Compound; Symmetry; Functional; Theoretical bandgap [eV]
hexagonal In3 Ir2 Mg3 Rh1; P-62m; HSE; 0.00
Sn5SiN8; Pm; r²SCAN; 0.93